Q: What does BLYP give for ordered Ba0.5Ca1.5Zn (P4mm, no. 99)?
A: The minimum optical phonon frequency ω_min at the Γ point (imaginary modes negative) is 47.29 1/cm.